DFT results

Calculations on hcp Rh [P63/mmc] with GFN1-xTB (tight binding) (remark: without LO-TO splitting) yield a top optical phonon of 181 cm-1.
Calculations on Al₃AsPSb [#156] with GGA-PBE yield an energy of formation of -0.37 eV/atom.
With r²SCAN, we obtain for a 2D form of MoReS₈V₂ (+3% uniaxial strain in its plane, at right angles to a shortest lattice vector) a density of states within about 0.2 eV of the Fermi level of 0.326 states/eV per atom.
With GGA-PBEsol, we obtain for NbY [#166] an energy of formation of 0.49 eV/atom.